First-principles data

1. trigonal Al₃NP₂ (P3m1, no. 156), -1.6% biaxial strain in the (11-20) plane: GGA-PBEsol lowest optical phonon at the zone centre (negative if imaginary) 80.35 cm⁻¹